Calculated properties

PBEsol+U gives Cu2SnO4 (I-42m) an electronic DOS in a window of about ±0.2 eV centered on the Fermi energy of 0.301 states/eV per atom.
optB88-vdW predicts that Zr₃TiN₄ (R-3m) has an electronic DOS in a window of about ±0.2 eV centered on the Fermi energy of 0.335 states/eV per atom.
GGA-PBE gives CsK3 (Fm-3m) an electronic DOS in a window of about ±0.2 eV centered on the Fermi energy of 0.922 states/eV per atom.
GGA-PBE gives indium gallium zinc oxide (R3m) (remark: doubtful) a hole effective mass (harmonic mean over directions) of 0.989 m_e.